Calculated properties

Compound & Space group & Method & Result \\
\hline
Sc$_{4}$ZrSb$_{5}$ & Immm & r2SCAN+rVV10 & ε$_{2}$^inter(3 eV) 15; ε$_{2}$^inter(5 eV) 7.9 \\
LaNiCuGaSn & P4/nmm & r²SCAN & ε$_{2}$^inter(3 eV) 9.4; ε$_{2}$^inter(5 eV) 7.5 \\
MgCoRhGa & F$\bar{4}$3m & r²SCAN & ε$_{2}$^inter(0.5 eV) 26; ε$_{2}$^inter(0.75 eV) 34; ε$_{2}$^inter(1 eV) 29; ε$_{2}$^inter(1.25 eV) 34; ε$_{2}$^inter(1.5 eV) 31; ε$_{2}$^inter(2 eV) 20 \\
Ti$_{3}$Zn$_{2}$Al$_{4}$ & C2/m & r²SCAN & ε$_{2}$^inter(0.5 eV) 33; ε$_{2}$^inter(0.75 eV) 33; ε$_{2}$^inter(1 eV) 30; ε$_{2}$^inter(1.25 eV) 25; ε$_{2}$^inter(1.5 eV) 20; ε$_{2}$^inter(2 eV) 14 \\
Zr2AsTe2 & R-3m & r2SCAN+rVV10 & ε$_{2}$^inter(0.5 eV) 16; ε$_{2}$^inter(0.75 eV) 13; ε$_{2}$^inter(1 eV) 8.1; ε$_{2}$^inter(1.25 eV) 5.1; ε$_{2}$^inter(1.5 eV) 7.3; ε$_{2}$^inter(2 eV) 12 \\
Tl$_{3}$Se$_{2}$S & Immm & r2SCAN+rVV10 & ε$_{2}$^inter(0.5 eV) 37; ε$_{2}$^inter(0.75 eV) 7.3; ε$_{2}$^inter(1 eV) 2.2; ε$_{2}$^inter(1.25 eV) 1.1; ε$_{2}$^inter(1.5 eV) 1.6; ε$_{2}$^inter(2 eV) 16 \\
Cs$_{2}$NaCdF$_{6}$ & Fm$\bar{3}$m & r²SCAN & ε$_{2}$^inter(3 eV) 0.00; ε$_{2}$^inter(5 eV) 0.03 \\
La3Pt & Pnma & r²SCAN & ε$_{2}$^inter(0.5 eV) 102; ε$_{2}$^inter(0.75 eV) 70; ε$_{2}$^inter(1 eV) 51; ε$_{2}$^inter(1.25 eV) 40; ε$_{2}$^inter(1.5 eV) 30; ε$_{2}$^inter(2 eV) 17 \\
YAgAs$_{2}$ & Pnma & r²SCAN & ε$_{2}$^inter(0.5 eV) 13; ε$_{2}$^inter(0.75 eV) 12; ε$_{2}$^inter(1 eV) 14; ε$_{2}$^inter(1.25 eV) 19; ε$_{2}$^inter(1.5 eV) 19; ε$_{2}$^inter(2 eV) 20 \\
Y$_{5}$Rh$_{4}$Ir & P4/mmm & r²SCAN & ε$_{2}$^inter(3 eV) 8.8; ε$_{2}$^inter(5 eV) 10 \\
Y5Ru & P4/mmm & r²SCAN & ε$_{2}$^inter(0.5 eV) 65; ε$_{2}$^inter(0.75 eV) 56; ε$_{2}$^inter(1 eV) 44; ε$_{2}$^inter(1.25 eV) 25; ε$_{2}$^inter(1.5 eV) 18; ε$_{2}$^inter(2 eV) 16 \\
Pd$_{3}$Pt$_{3}$B$_{2}$ & Cmcm & r²SCAN & ε$_{2}$^inter(3 eV) 13; ε$_{2}$^inter(5 eV) 7.7 \\